formula; system; method; remark; result
adsorbate reaction SiBr* + H* ⟶ HBr* + Si* on the (321) surface of molybdenum; -; RPBE//rev-vdW-DF2; "probably too high; only an estimate, as no saddle converged"; reaction barrier referenced to the separately adsorbed reactants 1.84 eV
surface reaction CH₃CH₂OH(ads) + O(ads) → CH₃CH₂O(ads) + OH(ads) on Ru(0001); -; RPBE//rev-vdW-DF2; -; reaction barrier referenced to the separately adsorbed reactants 0.57 eV
reaction Rh(MeCp)(chd)* + O* → Rh(chd)* + cyclo[C(CH3)(O)CHCHCHCH]* on Rh(211); chd: 1,3-cyclohexadiene; RPBE//rev-vdW-DF2; "the barrier may be too low, as DFT didn't follow the whole path; only an estimate, as no saddle converged"; reaction barrier referenced to the separately adsorbed reactants 1.13 eV
TaF* + H* → Ta* + HF* on an Al-terminated Al₃Ta(110) slab; -; rev-vdW-DF2; "this method missed its lab check; the saddle is only one stage's, and another may be higher; DFT didn't follow the whole path"; reaction barrier referenced to the separately adsorbed reactants 2.01 eV
the reaction Ti(CH3)Cl3* + SiH3* → Ti(CH3)Cl2* + SiH3Cl* on Si-terminated C54-TiSi2(111); -; rev-vdW-DF2; this method missed its lab check; reaction barrier referenced to the separately adsorbed reactants 1.10 eV
surface step NH₃* + O* → NH₂* + OH* on an Ir(111) slab carrying 7.8 preadsorbed O atoms per nm²; surface cell area 1.03 nm²; RPBE//rev-vdW-DF2; the top lies below the separated reactants or products; "reaction barrier referenced to the separately adsorbed reactants 0.61 eV; Ea of the reverse step, with the products adsorbed apart as the reference -0.07 eV; ETS(covered) − ETS(clean), both relative to the gas phase 0.87 eV"
reaction SiF* + H* → HF* + Si* on Ru/Si-terminated CsCl-type RuSi(110); -; rev-vdW-DF2; this method missed its lab check; reaction barrier referenced to the separately adsorbed reactants 2.02 eV
formation of HI* and Al* from AlI* and H* on the Al-terminated Al₃Ti (110) facet; -; RPBE//rev-vdW-DF2; only an estimate, as no saddle converged; reaction barrier referenced to the separately adsorbed reactants 2.03 eV